Calculated properties

compound, space group, system, functional, workfunction [eV], experimental value
Ti6VO12, No. 148, (10-10) surface plane, r2SCAN meta-GGA, 3.93, -
W5Si3, I4/mcm, (110) surface, DFT-LDA, 4.97, -
AlZr3N2, No. 194, (10-10) surface plane, r2SCAN meta-GGA, 3.34, -
D019 Co3Pt, -, (10-11) surface plane, r2SCAN meta-GGA, 4.48, -
Ti9C2N4, No. 165, (0001) surface plane, r2SCAN meta-GGA, 4.51, -
ScTe5, No. 63, (010) surface plane, r²SCAN+rVV10, 5.24, -
ErZnAsSe, No. 129, (102) surface plane, r2SCAN meta-GGA, 4.63, -
Sm2FeIr3, No. 166, (11-26) surface plane, r2SCAN meta-GGA, 3.54, -
HfTaNb, No. 129, (001) surface plane, r2SCAN meta-GGA, 3.28, -
α-Ta2C, P-3m1, (10-10) surface, r2SCAN meta-GGA, 3.72, -
LaMgNi2Ge2, P-3m1, "(10-12) surface, no spin", r2SCAN meta-GGA, 3.89, -
WGe2, No. 180, (10-11) surface plane, r2SCAN meta-GGA, 4.72, -
HoCd, No. 221, (210) surface plane, r2SCAN meta-GGA, 3.48, -
β′-CuZn, -, (211) surface plane, r²SCAN+rVV10, 4.52, -
Sc3TiNi4, No. 123, "(111) surface plane, NSP calculation", r2SCAN meta-GGA, 3.47, -
CaCu2Ge2, No. 139, (001) surface plane, r2SCAN meta-GGA, 2.88, -
LiSn4Se5, No. 87, (310) surface plane, r²SCAN+rVV10, 4.57, -
Nb3Tc, No. 123, (210) surface plane, r2SCAN meta-GGA, 3.87, -
CaPd2Au3, P6/mmm, (21-31) surface, r2SCAN meta-GGA, 4.47, -
Heusler Ni2TaAl, -, "(111) surface plane, NSP calculation", r2SCAN meta-GGA, 4.62, -
Li2BaPt3, No. 191, (11-21) surface plane, r2SCAN meta-GGA, 3.39, -
Pd5B2, No. 15, (110) surface plane, r2SCAN meta-GGA, 4.57, -
Ta2MoOs, Fm-3m, (211) surface, r2SCAN meta-GGA, 3.99, -
Zr5Al3, I4/mcm, (001) surface, r2SCAN meta-GGA, 3.74, "Zr5Al3 (phase not stated): work function 3 eV (1550 K, approximate)"
alpha-MoSi2, I4/mmm, (101) surface, r2SCAN meta-GGA, 5.07, MoSi2 (I4/mmm): work function 4.73 eV
Pd6Pt3Ga, No. 11, (100) surface plane, r2SCAN meta-GGA, 4.71, -
HfNb4Sb4, I4/m, (110) surface, DFT (PBEsol), 4.24, -
W3Si4, No. 139, (110) surface plane, r2SCAN meta-GGA, 4.42, -
VIr2, No. 141, (112) surface plane, r2SCAN meta-GGA, 4.59, -
Rh2PtSn4, No. 12, (10-1) surface plane, r2SCAN meta-GGA, 4.21, -
Nb6Mo5Os, No. 71, (112) surface plane, r2SCAN meta-GGA, 4.01, -
LiTi5Te10, No. 2, (01-1) surface plane, r²SCAN+rVV10, 4.24, -